formula & case & theory & remark & result \\
\hline
Y-doped polar orthorhombic Hf₀.₅Zr₀.₅O₂ (Pca2₁) with Y on 6.25% of cation sites and charge-compensating vacancies on 1.56% of O sites & (111) film, -3% biaxial strain, one Hf₁₅Zr₁₅Y₂O₆₃ SQS & DFT (PBEsol) & not checked against measurements & lattice constant a 5.179 angstrom; b 5.005 angstrom; lattice constant c 5.056 angstrom \\
polar orthorhombic (Pca21) HfO2 with Sr on 6.25% of the cation sites and compensating vacancies on 3.12% of the O sites, with the dopants filling adjacent cation planes in turn, normal to the polar phase's b axis & stress-free, Hf30Sr2O62 cell & DFT (PBEsol) & not checked against measurements & lattice constant a 5.254 angstrom; b 5.025 angstrom; lattice constant c 5.090 angstrom \\
polar orthorhombic (Pca21) Hf0.5Zr0.5O2 with Ce on 6.25% of the cation sites & (001) film at +2% biaxial strain, one quasi-random Hf15Zr15Ce2O64 cell & DFT (PBEsol) & not checked against measurements & lattice constant a 5.366 angstrom; b 5.162 angstrom; lattice constant c 5.022 angstrom \\
anatase phase of TiO₂ & (100) film at +3% biaxial strain, space group Imma, the ideal anatase cell's axes & r2SCAN+rVV10 & not checked against measurements & a 3.683 angstrom; lattice constant b 3.888 angstrom; lattice parameter c 9.814 angstrom; V/f.u. 35.13 Å3 \\